(2×2) phase of fcc-site O on Ir(111) at 1/4 ML coverage, surface Ir atom (bonded to 9 Ir, and to C and Al of the adsorbate; 1.0 Å below the adsorbate-free surface's top heavy atom) beside reacted AlEt3 (split into C4H10Al (on Ir and O) and C2H5 (on O)), 0.98 nm⁻² coverage
functional: r2SCAN+rVV10
remark: other products may be lower
shortest bond length Ir-Ir: 2.72 Å
longest bond length Ir-Ir: 2.89 Å
bond length Ir-C (to the adsorbate): 2.21 Å
bond length Ir-Al (to the adsorbate): 2.62 Å